Calculated properties

We ran one-shot HSE06 on r2SCAN+rVV10 orbitals and geometries on an unsupported 8-cation-layer (101) slab cleaved from ferroelectric o-HfO2 (Pca21) (polarization along c, NH substituted for O on both surfaces, 1 per surface per 36 Å² cell) (remark: not checked against measurements; includes the effect of the field from its faces' net charge; the bare film is only metastable; it may have no barrier to the lower form; only metastable) and found that its energy change from the bare film (per O replaced by NH, taking up NH3 and giving off H2O, negative if favorable) is 0.878 eV. We ran PBEsol on r2SCAN+rVV10 geometries on a free-standing (112) slab of tetragonal (P42/nmc) ZrO2 with 8 cation layers (planes indexed using lattice constants 3.6, 3.6, 5.2 Å, surface oxygen replaced by NH, 1 on each face of the 37 Å² cell) (remark: not checked against measurements; the bare film is only metastable) and found that its energy change from the bare film (per O replaced by NH, taking up NH3 and giving off H2O, negative if favorable) is 0.774 eV. When a free-standing (011) film of 8 cation layers cut from polar orthorhombic (Pca21) Hf0.5Zr0.5O2 (polar axis c, Hf and Zr in alternate planes, with 1 × (O replaced by N on the positive face and O replaced by F on the negative face) per 37 Å² cell) is calculated with HSE06 on r2SCAN+rVV10 geometries (remark: not checked against measurements; the bare film is only metastable), the energy change from the bare film (per pair of charges put on the faces, taking up HF and NH3 and giving off H2O, negative if favorable) is 0.027 eV and the change in ionisation energy from the bare film (from the bulk band edge, mean of both faces) is 0.22 eV.